Computed values

Task: estimate the RPBE result for diffusion of the substitutional Nb–V_Al complex along the [1-10]-axis Σ3 (111) symmetric tilt grain boundary of IrAl (CsCl type) (remark: not checked against measurements).
Answer: segregation energy relative to the same defect in bulk IrAl (negative = favourable) -0.48 eV